Simulation summary

crystal; symmetry; theory; result
Sc3Pd12In; P4/mmm; r²SCAN; resistivity × MFP, worst axis 19.3 ×10⁻¹⁶ Ω m²
Y2Ni2Ag; P4/mbm; r²SCAN; "interband ε2 at 0.5 eV 76; interband ε2 at 0.75 eV 48; interband ε2 at 1 eV 37; interband ε2 at 1.25 eV 29; interband ε2 at 1.5 eV 27; interband ε2 at 2 eV 19"
YMgFe; C2/m; r²SCAN; "Bader volume averaged over Y sites 20.1 Å³; Bader volume averaged over Mg sites 17.8 Å³; Bader volume averaged over Fe sites 29.2 Å³"
BaGe6; Cmcm; r²SCAN; "bare conduction-electron plasma energy Ep 4.44 eV; smallest eigenvalue of the unscreened plasma frequency tensor 1.73 eV; position of the lowest plasmon resonance 12.96 eV; solar absorptance of an opaque sample 46 %; visible transmittance T_vis at a film thickness of 10 nm 17 %; width of the hyperbolic region 0.55 eV"